Simulation summary

CsCl-type BeCo
functional: WC
near-Fermi-level density of states (DOS, window half-width ≈ 0.4 eV): 0.900 states/eV per atom
spin polarization ratio near the Fermi energy: -33.48 %
largest on-site spin moment: 0.330 Bohr magnetons

TaNbC2 (P-6m2), oxygen replacing carbon (O_C) (next to 3 Nb and 2 Ta), x_O = 25%
functional: r2SCAN+rVV10
near-Fermi-level density of states (DOS, window half-width ≈ 0.4 eV): 0.494 states/eV per atom

Ti3Co4Al5 (Pm), neutral aluminum-on-titanium antisite (Al_Ti) (site 2 of 3), calculated in a cell of 24 atoms
functional: AM05
near-Fermi-level density of states (DOS, window half-width ≈ 0.4 eV): 0.691 states/eV per atom

TaNb14C6N9 (Cm)
functional: r²SCAN
near-Fermi-level density of states (DOS, window half-width ≈ 0.4 eV): 0.430 states/eV per atom

GeSb2Te4 (R-3m), neutral Ge-on-Te antisite (next to 3 Sb and 3 Te), 28-atom cell
functional: SCAN
near-Fermi-level density of states (DOS, window half-width ≈ 0.4 eV): 0.405 states/eV per atom

IrCuAl2 (P6_3mc), gold replacing iridium (Au_Ir), 1-in-8 replacement
functional: GGA-PBEsol
near-Fermi-level density of states (DOS, window half-width ≈ 0.4 eV): 0.364 states/eV per atom

CuAu7 (Fm-3m), neutral N interstitial, 32-atom cell
functional: GGA-PBE
near-Fermi-level density of states (DOS, window half-width ≈ 0.4 eV): 0.351 states/eV per atom

Ge (Ia-3), neutral carbon interstitial defect (C_i), calculated in a cell of 32 atoms
functional: GGA-PBEsol
near-Fermi-level density of states (DOS, window half-width ≈ 0.4 eV): 0.227 states/eV per atom

Nb2CAs MAX phase, boron replacing carbon (B_C), x_B = 25%
functional: r²SCAN
near-Fermi-level density of states (DOS, window half-width ≈ 0.4 eV): 0.301 states/eV per atom

Nb, substitutional vanadium, 1-in-32 replacement
functional: GGA-PBE
remark: doubtful
near-Fermi-level density of states (DOS, window half-width ≈ 0.4 eV): 1.403 states/eV per atom

CoNi3Si8 (Cmmm), germanium replacing silicon (Ge_Si) (next to 2 Co, 2 Ni and 6 Si), x_Ge = 6.25%
functional: r²SCAN
near-Fermi-level density of states (DOS, window half-width ≈ 0.4 eV): 0.176 states/eV per atom

V2AlC MAX phase, neutral carbon vacancy (Vac_C), calculated in a cell of 32 atoms
functional: r²SCAN
near-Fermi-level density of states (DOS, window half-width ≈ 0.4 eV): 0.582 states/eV per atom

Ta3Mn3Sn2 (P-6m2)
functional: GGA-PBE
near-Fermi-level density of states (DOS, window half-width ≈ 0.4 eV): 0.880 states/eV per atom
spin polarization ratio near the Fermi energy: -3.44 %
largest on-site spin moment: 1.768 Bohr magnetons

RuO2 (P42/mnm), N substituting for O, 1 in 16
functional: r²SCAN
near-Fermi-level density of states (DOS, window half-width ≈ 0.4 eV): 0.594 states/eV per atom

CsScBr3 (Pm-3m)
functional: WC+SOC
near-Fermi-level density of states (DOS, window half-width ≈ 0.4 eV): 0.531 states/eV per atom

TiAu4 (C2/m), molybdenum replacing titanium (Mo_Ti), 1-in-6 replacement
functional: GGA-PBE
near-Fermi-level density of states (DOS, window half-width ≈ 0.4 eV): 0.598 states/eV per atom
spin polarization ratio near the Fermi energy: 21.84 %
cell spin magnetic moment: 2.868 Bohr magnetons
largest on-site spin moment: 1.692 Bohr magnetons

Ti3TaSi8 (Cm), zirconium replacing titanium (Zr_Ti) (site 1 of 2), 1-in-6 replacement
functional: r²SCAN
near-Fermi-level density of states (DOS, window half-width ≈ 0.4 eV): 0.307 states/eV per atom

HfSnSe3Te (P3m1), Cl substituting for Se (site 1 of 3), 3.7% Cl
functional: PBE+D3(BJ)
near-Fermi-level density of states (DOS, window half-width ≈ 0.4 eV): 0.190 states/eV per atom

NbW2Mo2 (I4mm)
functional: WC
near-Fermi-level density of states (DOS, window half-width ≈ 0.4 eV): 0.455 states/eV per atom

GeSi4C (Imm2), neutral silicon-on-germanium antisite (Si_Ge), calculated in a cell of 30 atoms
functional: GFN1-xTB (tight binding)
near-Fermi-level density of states (DOS, window half-width ≈ 0.4 eV): 0.113 states/eV per atom

WVS2Se2 (P3m1), neutral sulfur-on-vanadium antisite (S_V), calculated in a cell of 24 atoms
functional: PBE+D3(BJ)
near-Fermi-level density of states (DOS, window half-width ≈ 0.4 eV): 0.278 states/eV per atom
cell spin magnetic moment: 0.000 Bohr magnetons
largest on-site spin moment: 0.001 Bohr magnetons

α-Ti (P6_3/mmc), substitutional hafnium (Hf_Ti), x_Hf = 2.78%
functional: revPBE
near-Fermi-level density of states (DOS, window half-width ≈ 0.4 eV): 1.171 states/eV per atom

Ru7Rh3 (P-6m2), platinum replacing rhodium (Pt_Rh) (next to 12 Rh), x_Pt = 11.1%
functional: LAK
near-Fermi-level density of states (DOS, window half-width ≈ 0.4 eV): 0.954 states/eV per atom

La3Y (P63/mmc), Lu substituting for Y, 1 in 6
functional: revTPSS
near-Fermi-level density of states (DOS, window half-width ≈ 0.4 eV): 1.711 states/eV per atom